Simulation summary

[ωB97M-V/C-PCM//B3LYP-D4] aqueous cleavage of the Si-O bond of Si(OH)2-O in the ring Si(OH)2O(SiH2O) (a cluster model of strained SiO2) by acid hydrolysis with H3O⁺, 3 further explicit waters, etchant at 1 mol/L, associative path (remark: this method missed its lab check; probably too high, as the hydronium must stay beside the bond): Gibbs free energy change from the separated reactants to the product complex at 25 °C = -60.2 kJ/mol
[DLPNO-CCSD(T)/CBS//B3LYP-D4 plus ωB97M-V/SMD solvation] Si(NH2)2F-NHSiH3 + H2O reaction in aqueous solution (Si–N cleavage, silicon nitride cluster model), no further explicit waters, etchant at 1 mol/L, associative path (remark: this method missed its lab check): Gibbs free energy change from the separated reactants to the product complex at 25 °C = -19.9 kJ/mol
[PBE0-D3(BJ)/SMD//B3LYP-D4] aqueous cleavage of the Si-As bond of SiH2(OH)-AsH2 (a cluster model of arsenic-doped silicon) by F⁻, 3 further explicit waters, etchant at 1 mol/L, associative path (remark: this method missed its lab check): Gibbs free energy change from the separated reactants to the product complex at 25 °C = -29.0 kJ/mol
[ωB97M-V/SMD//B3LYP-D4] the aqueous cleavage of the Ge-Si bond of Ge(SiH3)(OH)2-SiH3 (a cluster model of SiGe) by F⁻, 3 further explicit waters, etchant at 1 mol/L, associative path (remark: this method missed its lab check): Gibbs free energy change from the separated reactants to the product complex at 25 °C = 1.7 kJ/mol
[r2SCAN-D4/SMD//B3LYP-D4] the aqueous cleavage of the Si-Ge bond of SiH(GeH3)F-GeH3 (a cluster model of SiGe) by HF, 3 further explicit waters, etchant at 1 mol/L, associative path (remark: this method missed its lab check): Gibbs free energy change from the separated reactants to the product complex at 25 °C = -58.1 kJ/mol
[r2SCAN-D4/SMD//B3LYP-D4] the aqueous cleavage of the Si-Si bond of SiH-Si under the dimer of a nine-atom cage cut from Si(100) and capped with H (a cluster model of silicon) by OH⁻, 3 further explicit waters, etchant at 1 mol/L, associative path (remark: this method missed its lab check): Gibbs free energy change from the separated reactants to the product complex at 25 °C = -61.2 kJ/mol
[DLPNO-CCSD(T)/CBS//B3LYP-D4 plus ωB97M-V/SMD solvation] aqueous-phase water attack that cleaves the Si-C bond of a low-k carbon-doped oxide model (the SiF3-CH3 cluster), 4 further explicit waters, in pure water, associative path (remark: this method missed its lab check): Gibbs free energy change from the separated reactants to the product complex at 25 °C = -50.7 kJ/mol
[r2SCAN-D4/SMD//B3LYP-D4] aqueous cleavage of the Si-O bond of Si(CH2SiH3)(OH)2-OSiH3 (a cluster model of a low-k film or a silane's monolayer) by H3PO4, 3 further explicit waters, etchant at 1 mol/L, associative path (remark: this method missed its lab check): Gibbs free energy change from the separated reactants to the product complex at 25 °C = 13.3 kJ/mol
[ωB97M-V/C-PCM//B3LYP-D4] aqueous-phase attack of the OH⁻ ion that cleaves the Si–N bond of Si(NH2)2F-NHSiH3 (a cluster representing silicon nitride), 3 further explicit waters, etchant at 1 mol/L, associative path (remark: this method missed its lab check): Gibbs free energy change from the separated reactants to the product complex at 25 °C = -24.4 kJ/mol
[PBE0-D3(BJ)/SMD//B3LYP-D4] aqueous Ti(OH)3-OTi(OH)3 + NH3 reaction (Ti–O cleavage, TiO2 cluster model), 3 further explicit waters, etchant at 1 mol/L, a path on which the metal first binds the new group (remark: this method missed its lab check; includes the metal's uptake of water; the metal may hold too few waters; forms with a further bridge, which can be much lower, were left out): Gibbs free energy change from the separated reactants to the product complex at 25 °C = 33.6 kJ/mol
[ωB97M-V/SMD//B3LYP-D4] the aqueous cleavage of the Si-Ge bond of Si(GeH3)(OH)2-GeH3 (a cluster model of SiGe) by water (helped by H3PO4), 3 further explicit waters, etchant at 1 mol/L, associative path (remark: this method missed its lab check): Gibbs free energy change from the separated reactants to the product complex at 25 °C = -76.6 kJ/mol
[ωB97M-V/SMD//B3LYP-D4] the aqueous cleavage of the Al-O bond of AlF2(H2O)-OAl(OH)2(H2O) (a cluster model of Al2O3) by H2O2 (keeping its O-O bond), 3 further explicit waters, etchant at 1 mol/L, a path on which the metal first binds the new group (remark: this method missed its lab check; includes the metal's uptake of water; the metal may hold too few waters; forms with a further bridge, which can be much lower, were left out): Gibbs free energy change from the separated reactants to the product complex at 25 °C = 10.9 kJ/mol
[ωB97M-V/SMD//B3LYP-D4] the aqueous cleavage of the W-O bond of WO2(OH)-OWO2OH (a cluster model of WO3) by Cl⁻, 3 further explicit waters, etchant at 1 mol/L, a path on which the metal first binds the new group (remark: this method missed its lab check; includes the metal's uptake of water; the metal may hold too few waters; forms with a further bridge, which can be much lower, were left out): Gibbs free energy change from the separated reactants to the product complex at 25 °C = 7.0 kJ/mol
[r2SCAN-D4/SMD//B3LYP-D4] wet-etch step in which aqueous F⁻ breaks the Si-Ge bond of the SiGe cluster model SiH2(GeH3)-GeH3, 3 further explicit waters, etchant at 1 mol/L, associative path (remark: this method missed its lab check): Gibbs free energy change from the separated reactants to the product complex at 25 °C = -5.7 kJ/mol
[ωB97M-V/C-PCM//B3LYP-D4] aqueous cleavage of the Si-O bond of Si(OH)3-OH by two HF, 3 further explicit waters, etchant at 1 mol/L, its parts already together, associative path (remark: this method missed its lab check): Gibbs free energy change from the separated reactants to the product complex at 25 °C = -1.1 kJ/mol
[LC-ωPBE-D3(BJ)/SMD//B3LYP-D4] the aqueous oxidation of the Si-Sn bond of Si(OH)3-SnH3 (a cluster model of SiGeSn) by peracetic acid, 3 further explicit waters, etchant at 1 mol/L, multistep oxidation (remark: this method missed its lab check): Gibbs free energy change from the separated reactants to the product complex at 25 °C = -457.9 kJ/mol
[LC-ωPBE-D3(BJ)/SMD//B3LYP-D4] HCl-mediated splitting of the Sn–O bond in the Sn(OH)3-OSi(OH)3 cluster model of tin silicate in aqueous media, 3 further explicit waters, etchant at 1 mol/L, its parts already together, a path on which the metal first binds the new group (remark: this method missed its lab check; includes the metal's uptake of water; the metal may hold too few waters; forms with a further bridge, which can be much lower, were left out): Gibbs free energy change from the separated reactants to the product complex at 25 °C = -62.5 kJ/mol
[ωB97M-V/SMD//B3LYP-D4] Sc-O bond breaking by H2O2(aq), without O-O scission, in Sc2O3 modeled as a Sc(OH)2(H2O)-OSc(OH)2(H2O) cluster, 3 further explicit waters, etchant at 1 mol/L, a path on which the metal first binds the new group (remark: this method missed its lab check; includes the metal's uptake of water; the metal may hold too few waters; forms with a further bridge, which can be much lower, were left out): Gibbs free energy change from the separated reactants to the product complex at 25 °C = -47.7 kJ/mol
[LC-ωPBE-D3(BJ)/SMD//B3LYP-D4] the aqueous cleavage of the In-P bond of In(OH)2(H2O)-PH2 (a cluster model of InP) by HCl, 3 further explicit waters, etchant at 1 mol/L, its parts already together, a path on which the metal first binds the new group (remark: this method missed its lab check; includes the metal's uptake of water; the metal may hold too few waters): Gibbs free energy change from the separated reactants to the product complex at 25 °C = -46.1 kJ/mol
[DLPNO-CCSD(T)/CBS//B3LYP-D4 plus ωB97M-V/SMD solvation] aqueous cleavage of the Si-B bond of Si(OH)3-BH3⁻ (a cluster model of boron-doped silicon) by water, 3 further explicit waters, in pure water, direct path with no adduct (remark: this method missed its lab check): Gibbs free energy change from the separated reactants to the product complex at 25 °C = -88.4 kJ/mol
[DLPNO-CCSD(T)/CBS//B3LYP-D4 plus ωB97M-V/SMD solvation] OH⁻-mediated Si–Sn bond scission in the SiGeSn model cluster SiH3-SnH3 in water, 3 further explicit waters, etchant at 1 mol/L, associative path (remark: this method missed its lab check; a structure keeps a stray imaginary mode): Gibbs free energy change from the separated reactants to the product complex at 25 °C = -59.1 kJ/mol
[ωB97M-V/C-PCM//B3LYP-D4] the aqueous cleavage of the Si-Sn bond of SiH3-SnH3 (a cluster model of SiGeSn) by F⁻, 3 further explicit waters, etchant at 1 mol/L, associative path (remark: this method missed its lab check): Gibbs free energy change from the separated reactants to the product complex at 25 °C = -14.7 kJ/mol
[LC-ωPBE-D3(BJ)/SMD//B3LYP-D4] the aqueous cleavage of the Si-N bond of Si(OPO(OH)2)(OH)2-NHSiH3 (a cluster model of nitride in phosphoric acid) by HF2⁻, 3 further explicit waters, etchant at 1 mol/L, associative path (remark: this method missed its lab check): Gibbs free energy change from the separated reactants to the product complex at 25 °C = -69.5 kJ/mol
[PBE0-D3(BJ)/SMD//B3LYP-D4] aqueous cleavage of the Si-O bond of Si(OPO(OH)2)(OSiH3)2-OSiH3 (a cluster model of SiO2) by water (helped by H3PO4), 3 further explicit waters, etchant at 1 mol/L, associative path (remark: this method missed its lab check): Gibbs free energy change from the separated reactants to the product complex at 25 °C = 4.3 kJ/mol
[ωB97M-V/SMD//B3LYP-D4] HF2⁻-mediated Si–N bond scission in the SiCN model cluster Si(CH3)(NH2)2-NHSiH3 in water, 3 further explicit waters, etchant at 1 mol/L, associative path (remark: this method missed its lab check): Gibbs free energy change from the separated reactants to the product complex at 25 °C = -6.7 kJ/mol
[r2SCAN-D4/SMD//B3LYP-D4] aqueous Ga(OH)2(H2O)-AsH2 + H3PO4 reaction (Ga–As cleavage, GaAs cluster model), 4 further explicit waters, etchant at 1 mol/L, a path on which the metal first binds the new group (remark: this method missed its lab check; includes the metal's uptake of water; the metal may hold too few waters): Gibbs free energy change from the separated reactants to the product complex at 25 °C = -22.1 kJ/mol
[r2SCAN-D4/SMD//B3LYP-D4] aqueous reaction Hf(OH)3-OSi(OH)3 + F⁻ (Hf–O cleavage, Hf silicate cluster model), 3 further explicit waters, etchant at 1 mol/L, a path on which the metal first binds the new group (remark: this method missed its lab check; includes the metal's uptake of water; the metal may hold too few waters; forms with a further bridge, which can be much lower, were left out): Gibbs free energy change from the separated reactants to the product complex at 25 °C = -54.9 kJ/mol
[ωB97M-V/C-PCM//B3LYP-D4] aqueous-phase acidic hydrolysis of the silicon–nitrogen bond by H3O⁺ in silicon nitride modeled as the Si(NH2)2(OH)-NHSiH3 cluster, no further explicit waters, etchant at 1 mol/L, associative path (remark: this method missed its lab check; with so few waters the separated reactants lie too high, so the etchant seems too reactive): Gibbs free energy change from the separated reactants to the product complex at 25 °C = -135.0 kJ/mol
[r2SCAN-D4/SMD//B3LYP-D4] wet-etch step in which aqueous F⁻ breaks the Si-Ge bond of the SiGe cluster model Si(GeH3)2F-GeH3, 3 further explicit waters, etchant at 1 mol/L, associative path (remark: this method missed its lab check): Gibbs free energy change from the separated reactants to the product complex at 25 °C = -65.0 kJ/mol
[PBE0-D3(BJ)/SMD//B3LYP-D4] aqueous Si-Si cleavage reaction between HF and the Si(OH)3-SiH3 cluster model of silicon, 4 further explicit waters, etchant at 1 mol/L, associative path (remark: this method missed its lab check): Gibbs free energy change from the separated reactants to the product complex at 25 °C = -95.1 kJ/mol
[PBE0-D3(BJ)/SMD//B3LYP-D4] aqueous cleavage of the Ge-Ge bond of Ge(GeH3)(OH)2-GeH3 (a cluster model of germanium) by F⁻ with NH4⁺, 3 further explicit waters, etchant at 1 mol/L, its parts already together, associative path (remark: this method missed its lab check): Gibbs free energy change from the separated reactants to the product complex at 25 °C = 40.5 kJ/mol
[PBE0-D3(BJ)/SMD//B3LYP-D4] Si-O bond breaking by H2O, with assistance from H3PO4, in the water-solvated Si(OSiH3)(OH)F-OSiH3 cluster model of SiO2, 3 further explicit waters, etchant at 1 mol/L, associative path (remark: this method missed its lab check): Gibbs free energy change from the separated reactants to the product complex at 25 °C = 22.7 kJ/mol